Simulation summary

Ni3PdSb3 in R-3m; r2SCAN+rVV10 (remark: the magnetic order is undecided); magnetic moment per atom: 0.0 μB/atom
Ge2TcO6 in P21/c; r2SCAN; magnetic moment per atom: 0.0 μB/atom
YBC in Cmcm; r2SCAN+rVV10; magnetic moment per atom: 0.0 μB/atom
Ba3La2Sb4 in P21/c; r2SCAN; magnetic moment per atom: 0.0 μB/atom